Computed values

a-InGaZnO<sub>4</sub> cooled at a rate of 3 × 10¹² K/s, O atom (neighbours Ga at 1.77 Å (which has 3 O), Ga at 1.83 Å (4 O), Zn at 2.08 Å (5 O); 3.12 Å from the defect) at an O vacancy (charge +2; the missing O was bonded to 1 In, 1 Ga and 1 Zn; nearest metals In at 2.1 Å, Ga at 2.4 Å, Zn at 2.7 Å, Ga at 3.6 Å and Ga at 3.7 Å), broadening = 1 eV, energy calibrated to expt. ZnO peak | r²SCAN with a full core hole (remark: not checked against measurements; a learned potential made the glass; includes a lasting rearrangement of the glass) | peak cross-section of the O K-edge absorption (1st of 5 peaks) 0.37 Mb | peak cross-section of the O K-edge absorption (2nd of 5 peaks) 1.04 Mb | peak cross-section of the O K-edge absorption (3rd of 5 peaks) 0.91 Mb | peak cross-section of the O K-edge absorption (4th of 5 peaks) 0.44 Mb | peak cross-section of the O K-edge absorption (5th of 5 peaks) 0.41 Mb
neutral Ga–N bond hydrolysis in GaF<sub>2</sub>(H<sub>2</sub>O)–NHGa(OH)<sub>2</sub>(H<sub>2</sub>O) (GaN cluster model) in water, 3 extra explicit H2O, pure water, hydrolysis reaction | ωB97M-V/SMD//B3LYP-D4 (remark: this method missed its lab check; includes the metal's uptake of water; the metal may hold too few waters; forms with a further bridge, which can be much lower, were left out) | electronic energy of the reactant complex relative to the separated reactants -75.7 kJ/mol | electronic energy of the transition state relative to the separated reactants (Ga-N breaks) -6.9 kJ/mol | electronic energy of the product complex relative to the separated reactants -83.4 kJ/mol
Al(N(CH3)2)3 adsorbed on Al/Sc-terminated Al3Sc(111) precovered with 2.0 Me-amd per nm², 2.03 nm² cell, Me-amd: N,N'-dimethylacetamidinate | r²SCAN+rVV10//rev-vdW-DF2 (remark: the same calculation in rev-vdW-DF2 missed its lab check on clean surfaces) | adsorption energy (negative if bound) -1.68 eV | change in adsorption energy from the clean surface (positive if weaker) 0.45 eV
a Si vacancy with added H near the interface of pseudomorphic Si0.75Ge0.25 on Si(001), 3.4 Å into the Si0.75Ge0.25 from interface 1 | DFT-r2SCAN (remark: one site in one model; a nearby site is lower; a lower state of another sort isn't counted; not checked against measurements) | binding energy (positive if bound) relative to interstitial H 8.3 Å into the Si0.75Ge0.25 (Fermi level at the VBM of Si0.75Ge0.25) 1.93 eV
macedonite (PbTiO<sub>3</sub>), beryllium-on-titanium substitution (BeTi) | DD-RSH-CAM | transition level above valence band (0/-2) 0.89 eV | transition level below conduction band (0/-2) 2.97 eV
α-Al<sub>2</sub>O<sub>3</sub>, hafnium–zirconium defect pair (HfAl–ZrAl), charge +1, spin 1/2, about C3 symmetry, nucleus: O with 3 Al at 1.85 to 2.01 Å and 1 Hf at 2.00 Å, 4.04 Å from the atom with the most spin, mean of 3 alike | DFT-HSE06 | isotropic ¹⁷O hyperfine coupling a -0.96 MHz | axial ¹⁷O hyperfine coupling b (A∥ = a + 2b) -1.58 MHz | net spin on the atom (in its Voronoi cell) 0.013 electrons | net p spin on the atom (in its PAW sphere) 0.004 electrons
EtSH adsorbed on AlN(10-10), with one NH2 on each top Al and one H on each top N, molecularly adsorbed at 1.08 per nm² | RPBE-D3//r²SCAN+rVV10 (remark: not checked against measurements) | adsorption energy (negative if bound) -0.47 eV
O diffusion along the coincidence interface of Ir(111) with bcc Ta(110), 6:5 interface supercell, azimuthal rotation 19.5°, misfit strain of 0.8% and -1.3% taken up by Ta | DFT-PBEsol (remark: the same calculation in r2SCAN missed its lab check; an idealized interface; the defect probably lies lower away from the interface) | migration barrier of the interstitial O (along [-101]) 0.07 eV | migration barrier of the interstitial O (along [1-21]) 3.75 eV
wet-etch step cleaving the Ge-H bond of GeH<sub>2</sub>(SiH<sub>3</sub>)-H (SiGe cluster model) with OH⁻ and N(CH<sub>3</sub>)<sub>4</sub>⁺ in water, direct reaction with 1 M pre-associated etchant without forming an adduct, 3 extra explicit solvent waters | PBE0-D3(BJ)/SMD//B3LYP-D4 (remark: this method missed its lab check; the change with temperature is unreliable; rough, as its top isn't a saddle; ωB97M-V's barriers for Ge and SiGe are far above those from measured etch rates) | log10 of the Eyring rate per bond in s⁻¹ (80 °C, 1 mol/L of preassociated etchant) -5.9
polar orthorhombic (Pca21) ZrO2 with Er on 6.25% of the cation sites and compensating vacancies on 1.56% of the O sites, (111) film at +2% biaxial strain, one quasi-random Zr30Er2O63 cell, uniform polarization reversal through the tetragonal structure | r²SCAN+rVV10 (remark: this method missed its lab check; real films switch at far lower fields) | intrinsic coercive field from the path's steepest slope (forward) 6.1 MV/cm | intrinsic coercive field from the path's steepest slope (backward) 4.2 MV/cm
O diffusion toward the bulk at the Pd(111) surface, 15.1 O/nm² (9/cell), weakest-bound adatom, surface → subsurface (≤ 2.15 Å deep), most stable site of each, rest on the surface | r²SCAN+rVV10 on rescaled rev-vdW-DF2 geometries (remark: not checked against measurements; metastable, as a structure with a displaced host atom lies over 1 eV lower; the highest saddle may be that of a move along the surface; the saddle leads to a state with a displaced host atom; not the effective barrier, as the route passes a lower minimum that would trap the atom) | energy of the saddle point relative to the starting site (without zero-point energy) 0.60 eV
a single Zr adatom at an A step (with a square microfacet) of Pt(111) | transition-state theory on RPBE with PBEsol's prefactor (remark: the same calculation in r2SCAN+rVV10 missed its lab check on barriers; the adatom is metastable, as it's lower once it enters or rearranges the surface; only a scale, as the barrier is under 3 kT) | rate per path of hopping on the terrace (250 °C) 1.5e+11 s⁻¹ | rate per path of hopping on the terrace (400 °C) 2.9e+11 s⁻¹
wurtzite GaN (#186), boron–vacancy defect pair (BGa–VGa), charge -2, C1 symmetry, local vibrational mode: the 2nd highest of 5 found about its light atoms, in a phonon gap | HSE06 at r²SCAN's lattice (remark: its lab check passed, but had no case like this; the defect has a further local mode, which wasn't calculated) | harmonic wavenumber 478 cm-1
amorphous ternary oxide containing indium and zinc in a mole ratio of 2 to 1, Zn atom (bonded to 5 O; 3.89 Å from the defect) at an O vacancy holding two H (charge +2; as one H on metal and a hydroxyl; the missing O was bonded to 4 In; nearest metals In at 1.9 Å, In at 2.0 Å, In at 2.4 Å, In at 2.6 Å and In at 3.3 Å) | LAK on r²SCAN geometries (remark: such values missed their lab check; a learned potential made the glass; includes a lasting rearrangement of the glass) | quadrupole coupling C_Q of ⁶⁷Zn 23.5 MHz
rutile SnO2 (P42/mnm), Al on Sn's site next to Nb on Sn's site, charge +1, spin 1/2, about Cs symmetry, nucleus: Sn with 6 O at 2.07 to 2.08 Å, 4.61 Å from the atom with the most spin | DD-PBE0 on HSE06 geometries | net spin on the atom (in its Voronoi cell) -0.001 electrons
amorphous ternary oxide containing indium and gallium in a mole ratio of 1 to 2, O atom (neighbours Ga at 1.84 Å (which has 5 O), Ga at 1.94 Å (5 O), Ga at 2.16 Å (4 O); 2.45 Å from the defect) at an O vacancy holding two H (charge 0; as two H on metals; the missing O was bonded to 3 Ga; nearest metals Ga at 1.9 Å, Ga at 2.3 Å, Ga at 2.7 Å, Ga at 3.0 Å and Ga at 3.3 Å) | LAK on r²SCAN geometries (remark: such values missed their lab check; a learned potential made the glass; includes a lasting rearrangement of the glass) | quadrupole coupling C_Q of ¹⁷O 4.55 MHz | field-gradient asymmetry η 0.44
baddeleyite-type HfO<sub>2</sub>, fluorine–zirconium defect pair (FO–ZrHf), charge 0, spin 1/2, on the O site with 3 Hf at a mean 2.08 Å, about C1 symmetry, nucleus: F with 2 Hf at 2.10 to 2.25 Å and 1 Zr at 2.22 Å, part of the defect, 2.22 Å from the atom with the most spin | DFT-HSE06 (remark: in a test radical the isotropic part was over 25% off the all-electron value) | isotropic ¹⁹F hyperfine coupling a 14.3 MHz | axial ¹⁹F hyperfine coupling b (A∥ = a + 2b) 26.3 MHz
CHCHCHCHCH* → CHCHCHCHC* + H* on the Si-terminated Mo<sub>5</sub>Si<sub>3</sub>(110) surface | r²SCAN+rVV10//rev-vdW-DF2 (remark: not checked against measurements) | reaction energy (each species adsorbed separately) -0.05 eV
a 6-atom Mn cluster on monolayer 1T-HfS2, lowest form found, unreacted with the surface | r²SCAN+rVV10 (remark: this method missed its lab check) | binding energy per atom against isolated adatoms (positive if bound) -0.10 eV | energy to detach one atom as an isolated adatom 0.07 eV | binding energy per atom against free atoms (positive if bound) 2.30 eV | energy to split into adsorbed clusters of 4 and 2 atoms 0.81 eV | energy to split into adsorbed clusters of 3 and 3 atoms 0.98 eV
amorphous-phase In<sub>2</sub>O<sub>3</sub>, O atom (bonded to 4 In; 2.62 Å from the defect) at interstitial H (charge +1; as a hydroxyl; nearest metals In at 2.6 Å, In at 2.6 Å, In at 2.6 Å, In at 2.7 Å and In at 2.8 Å) | HSE06 on r²SCAN geometries (remark: such values missed their lab check; a learned potential made the glass) | quadrupole coupling C_Q of ¹⁷O -3.09 MHz
wurtzite AlN co-doped with Be (8.33% of cation sites) and Zr (8.33% of cation sites), 0 GPa, Al<sub>40</sub>Be<sub>4</sub>Zr<sub>4</sub>N<sub>48</sub> quasirandom supercell, single configuration | HSE06 on r²SCAN+rVV10 geometries (remark: this method missed its lab check) | computed band gap (counting any defect levels) 3.83 eV
4H-SiC, complex formed by a magnesium-on-silicon substitution and a vanadium-on-silicon substitution, 4H polytype, charge -2, spin 1/2, on the quasi-cubic site of Si and the quasi-cubic site of Si, about C1 symmetry, nucleus: Si with 4 C at 1.86 to 1.89 Å, 3.07 Å from the atom with the most spin, mean of 2 alike | r²SCAN on HSE06 geometries | net spin on the atom (in its Voronoi cell) 0.011 electrons
Pd2Si (P-62m), Fe2P-type structure, in tension along [0001], other stresses relaxed | DFT-r2SCAN | true tensile stress (at 1% tensile strain) 0.68 GPa | true tensile stress (at 2.5% tensile strain) 1.86 GPa | true tensile stress (at 5% tensile strain) 3.69 GPa | true tensile stress (at 7.5% tensile strain) 5.76 GPa | true tensile stress (at 10% tensile strain) 8.17 GPa
gas-phase reaction AlH(CH<sub>3</sub>O)(CH<sub>3</sub>) + CH<sub>3</sub>OH → AlH(CH<sub>3</sub>O)<sub>2</sub> + CH<sub>4</sub> | r²SCAN-D4//ωB97X-D3(BJ) (remark: the same calculation in ωB97M-V missed its lab check on activation energies) | activation enthalpy at 298 K (from separated reactants, singlet path) -32.3 kJ/mol